First-principles data

DFT-PBEsol predicts that the (100) surface of Zr4TaC4 (I4/m) (10.9 Å film) has an E_vac − E_F of 3.4 eV. DFT-PBEsol gives a (100) film of FeRh2Ge (about 8 Å thick (on the ordered crystal's own axes), with Co for the outermost Fe) an E_vac − E_F of 4.7 eV. DFT (LDA) gives the (10-10) surface plane of hexagonal GaIrFe (#189) (16.4 Å thick film) an E_vac − E_F of 5.0 eV. DFT-PBEsol gives the (100) surface plane of tetragonal PdCa₃Ba (#107) (5.7 Å thick film) an E_vac − E_F of 1.4 eV. vdW-DF-cx gives the (100) surface plane of orthorhombic Mo₄W₂Nb (#69) (7.9 Å thick film) an E_vac − E_F of 3.7 eV. DFT-PBEsol predicts that the (010) surface of Y6CSe3S2 (C2/m) (11.6 Å film) has an E_vac − E_F of 2.9 eV. DFT-PBEsol predicts that the (001) surface plane of monoclinic RuYO₄ (#14) (10.8 Å thick film) has an E_vac − E_F of 4.6 eV. DFT (r2SCAN) gives the (001) surface of CaIrO3 (Pnma) (7.9 Å film) an E_vac − E_F of 4.7 eV. vdW-DF-cx gives the (11-20) surface plane of rhombohedral AlZn₂Ba (#160) (8.7 Å thick film) an E_vac − E_F of 2.4 eV. optPBE-vdW gives an atomically thin sheet of orthorhombic PuI₃ (#63) (2-layer) (remark: doubtful) an E_vac − E_F of 5.5 eV. hybrid DFT (HSE06) gives the (100) surface of Cu5Al2Si (I4/mmm) (5.6 Å film) an E_vac − E_F of 4.5 eV. DFT (r2SCAN) gives the (100) surface of MnCo3 (I4/mmm) (8.6 Å film) (remark: doubtful) an E_vac − E_F of 4.4 eV.